a perovskite (SrZrO3)_8 cell with 1 O missing and Y occupying 2 of the Zr positions (lowest arrangement found, stress-free, space group Pm) was studied in r2SCAN+rVV10 (remark: not checked against measurements), where its effective coordination number of Zr equals 6, its largest displacement of Zr from its ideal site equals 0.04 Å, its mean bond length of Y equals 2.167 Å, its shortest bond of Y equals 2.062 Å, its effective coordination number of Y equals 4.9 and its largest displacement of Y from its ideal site equals 0.12 Å.